With MS2, we obtain for greenockite (CdS) (under biaxial strain of +1% in the (0001) plane) an energy difference ΔE with respect to the unstrained lattice of 1.292 meV atom⁻¹ and an avg. in-plane stress (+ = tension) of 0.846 GPa.